scalar-relativistic Hartree-Fock run on neutral Mg atom interacting with a neutral Se atom in vacuum, lowest state found, E(AB) − E(A) − E(B) (remark: not checked against measurements) finished: energy relative to the separated atoms at R = 0.5 Å = 835.4 eV, energy relative to the separated atoms at R = 0.6 Å = 490.5 eV, energy relative to the separated atoms at R = 0.7 Å = 285.9 eV, energy relative to the separated atoms at R = 0.8 Å = 170.8 eV, energy relative to the separated atoms at R = 0.9 Å = 106.8 eV, energy relative to the separated atoms at R = 1 Å = 70.02 eV
transition-state theory on ωB97M-V//r2SCAN+rVV10 run on amorphous HfO2 with 6.7 OH per nm², reaction O-H* + HfI4 → O-HfI3* + HI at a full inhibitor layer of butylphosphonic acid (bound by BuPO3H2 + OH* → PC4H10O3* + H2O; 3.3 per nm²), 1.19 nm² cell, gas at 10 Pa (remark: not checked against measurements; from a constrained structure, not a true saddle; one patch of a glass that a learned potential made; the true top may be higher; with estimated vibrations) finished: log10(net TOF / s⁻¹) at 150 °C, without competing reactions = -5.5, log10(net TOF / s⁻¹) at 250 °C, without competing reactions = -4.9, log10(net TOF / s⁻¹) at 350 °C, without competing reactions = -4.4
r2SCAN + one-dimensional multiphonon theory with HSE06 coupling run on beta-Si3N4 (space group P6_3/m), point defect Si_i, spin magnetic moments of 1 and 0 μB in charge states +1 and 0, respectively (remark: the spin is unsure; other routes probably dominate; such values missed their lab check badly, and real capture can be far faster) finished: direct multiphonon hole capture cross-section at room temperature, charge state 0 = 2.4e-23 cm²
harmonic transition-state theory on rev-vdW-DF2 run on the reaction CHCCHCHCHC* → CHCCH* + CHCHC* on Si-terminated IrSi(011) (axes b < a < c) (remark: this method missed its lab check on barriers) finished: log10 of the forward rate constant in s⁻¹ at 200 °C = -0.5, log10 of the forward rate constant in s⁻¹ at 300 °C = 1.9, log10 of the forward rate constant in s⁻¹ at 400 °C = 3.5, lg(k_rev/s⁻¹) at 300 °C, site-normalised, unit coverages = 3.1
DD-PBE0 on r2SCAN+rVV10 geometries run on YbLaO3 perovskite (remark: 4f levels left out) finished: computed band gap = 6.93 eV
ωB97M-V/SMD//B3LYP-D4 run on second intermediate in the aqueous cleavage of the Si-O bond of Si(OSiH3)2(OH)-OSiH3 (a cluster model of SiO2) by two HF, 3 further explicit waters, etchant at 1 mol/L, its parts already together, associative path; at this point: adduct finished: Si-O WBO (bond to leaving group) = 0.32, net atomic charge of the silicon centre from intrinsic atomic orbitals = 1.93 e, IAO-derived partial atomic charge on the O being displaced = -0.85 e, Wiberg bond index of the newly formed Si–F bond = 0.54
RPBE on rescaled rev-vdW-DF2 geometries run on one silver atom incorporated on the tantalum sublattice of TaSi2 at 0.8 Å below the silicon-terminated (10-12) face (remark: the same calculation in rev-vdW-DF2 missed its lab check on pure metals) finished: Ag_Ta defect formation energy with chemical potentials from solid Ag and solid Ta = 1.83 eV, seg. energy (ref. like site at depth 4.2 Å, negative favors this site) = -1.87 eV
RPBE run on Mg_2 cluster on the clean distorted cubic TaN(100) surface, most favorable adsorption geometry found, cluster unreacted with the surface (remark: the same calculation in r2SCAN+rVV10 missed its lab check; a soft, vacancy-free slab, unlike the real crystal) finished: E_b = [n E_adatom/slab − E_cluster/slab − (n − 1) E_slab]/n = 0.26 eV, detachment energy of one atom to an isolated adatom = 0.52 eV, formation energy per atom relative to the bulk metal = 0.39 eV, cluster binding energy per atom with respect to atoms in vacuum (> 0 if bound) = 0.94 eV